Simulation summary

[r2SCAN] Y4Pt3Cu (Pmm2): mean Bader charge (Y) = 1.70 e, mean Bader charge (Pt) = -1.89 e, mean Bader charge (Cu) = -1.14 e
[r2SCAN] GdAlO3 (Pm-3m): mean Bader basin volume (Gd) = 13.9 Å³, mean Bader basin volume (Al) = 2.9 Å³, mean Bader basin volume (O) = 11.4 Å³
[r2SCAN] MgPt3B (R-3m): states at the Fermi level = 0.19 per eV per atom
[r2SCAN+rVV10] Rb2AgVSe4 (Fddd): bulk modulus = 20 GPa